DFT results

- β-GaSe: rVV10 (remark: doubtful: it includes the strain energy of another functional's geometry) heat of formation -0.54 eV per atom; vs experimental value: GaSe (phase not stated): formation enthalpy = -161.2 kJ/mol
- PbCdTe2 (space group R-3m), +1.5% biaxial strain in the (0001) plane: DFT-LDA strain energy 2.758 meV/atom, mean in-plane stress σ∥ (positive = tensile) 1.034 GPa